Computed values

With DFT-r2SCAN, we obtain for the (001) surface of Cu3Al in Pmmn a non-dissociative CO2 adsorption energy with the r2SCAN functional of -0.12 eV.

Calculations on MoO3 (molybdenum trioxide) in P63cm with r2SCAN+U yield a net magnetic moment μ of 0.00 μB/atom.

With r2SCAN+rVV10, we obtain for CsF7HfMg in Cmcm a mass per unit volume of 5.25 g/cc and an atomization energy per atom of 5.43 eV/atom.

With DFT-r2SCAN, we obtain for MgIn5Nb6O24 in P-1 an enthalpy of formation of -2.52 eV/atom.

With DFT-r2SCAN, we obtain for O20Sr19 in P4/n a mean surface energy of the equilibrium morphology of 0.62 J/m², a proportion of the equilibrium particle surface occupied by the dominant facet type of 49 %, an equilibrium crystal shape (ECS) flatness of 1.76, an elongation of the equilibrium crystal shape of 1, a Wadell sphericity of the Wulff polyhedron of 0.81 and a formation energy at a particle size of 5 nm of -2.719 eV/atom.

Calculations on the (100) surface of AgCdIn2V3O12 in C2/c with DFT-r2SCAN yield a surface energy σ of 0.58 J/m².

With DFT-r2SCAN, we obtain for ZnBe2N2 in P-3m1 an enthalpy of formation of -0.73 eV/atom.

Calculations on GeLa4Te4 in Cmce with r2SCAN+D4 yield an incompressibility of 53 GPa.

With DFT-r2SCAN, we obtain for the (116) surface of Pt2Sc in I41/amd a surface energy σ of 1.75 J/m².

With DFT-r2SCAN, we obtain for the (10-11) surface of 6H-perovskite Ba3InO9Ru2 (remark: may be polar) a surface energy σ of 0.98 J/m².

Calculations on the (100) surface of Ga11AlO18 in Cm with r2SCAN+rVV10 yield a surface energy σ of 0.88 J/m².

With DFT-HSE06, we obtain for langasite-type Al3O14Si2Sr3Ta a static k value of 11.0.

Calculations on the (001) surface of Cs2NaSeSi in P-42m with band alignment in G0W0 (on r2SCAN's bands) yield a G0W0 ionization potential of 2.48 eV and a G0W0 electron affinity of the most stable surface of -0.02 eV.

Calculations on Rb4Hf2B7N7F12 in P-3 with DFT-r2SCAN yield a mass per unit volume of 3.71 g/cc, an energy relative to competing phases of 29 meV per atom and an atomization energy per atom of 5.88 eV/atom.

With DFT-HSE06, we obtain for CuSZr3 in Cmcm a calculated band-gap energy of 0.00 eV.

Calculations on Fr2O2Pb in P-1 with DFT-r2SCAN yield a mass per unit volume of 7.41 g/cc and an energy relative to competing phases of -16 meV per atom.

With DFT-r2SCAN, we obtain for the (113) surface of AlHf3Si2 in Cmcm (slab: large) a r²SCAN adsorption energy of H of -0.82 eV, a r²SCAN adsorption energy of N of -2.13 eV and a hydrogen adsorption energy minus nitrogen adsorption energy with the r2SCAN meta-GGA functional of 1.32 eV.

With DFT-r2SCAN, we obtain for Mg15S16Zn in I-43m an average volume per atom of 22.5 Å³/atom.

Calculations on As2Cd2Se2Sr3 in R-3m with r2SCAN+rVV10 yield a calculated band-gap energy of 1.06 eV.

Calculations on the (10-11) surface of KSScSe in R3m with r2SCAN+rVV10 yield a surface energy σ of 0.63 J/m².

Calculations on the (10-2) surface of BNTi3 in P21/m with DFT-r2SCAN yield a surface energy σ of 2.38 J/m².

With RPBE, we obtain for the (001) surface of CuGeTi in I4/mmm (slab: large) a H adsorption energy (RPBE) of 0.12 eV.

With r2SCAN+rVV10, we obtain for the (0001) surface of NbSe6Sn3Ta2 in P63 a surface energy σ of 0.40 J/m².

With r2SCAN+rVV10, we obtain for the (201) surface of SrSnSe2 in C2/m a surface energy σ of 0.45 J/m².